compound  system  functional  remark  result
hydroxyl-terminated hexagonal La₂O₃(0001) with a surface OH density of 10.0 nm⁻²  O atom (in AlClHO; bonded to H and Al; accepting an H bond from O) of the adsorbed product of the step O-AlCl2* + H2O → O-AlCl(OH)* + HCl (earlier: AlCl3 monomer binds at O-H and loses Cl as HCl), adsorbed at an areal density of 0.83/nm²  r²SCAN ΔSCF on r²SCAN+rVV10 geometries  not checked against measurements; one of several forms of this termination; the surface is metastable, as it has a lower form; the product may have lower forms  initial-state part of the O 1s shift (relative to O bonded to 2 H in gaseous H2O) -1.94 eV
silanol-terminated SiO₂ (α-cristobalite, (101) face) with 4.9 single ≡Si–OH sites per nm²  surface O atom (bonded to Si, and to Ga of the adsorbate; 0.4 Å below the adsorbate-free surface's top heavy atom) beside the adsorbed product of the step O-GaCl2* + Sb(SiMe3)3 → O-GaCl(Sb(SiMe3)2)* + SiMe3Cl (earlier: GaCl3 monomer binds at O-H and loses Cl as HCl), adsorbed at an areal density of 0.61/nm²  r²SCAN ΔSCF on r²SCAN+rVV10 geometries  its lab check passed, but had no case like this; the product may have lower forms  initial-state part of the O 1s shift (relative to the substrate's own line) -0.76 eV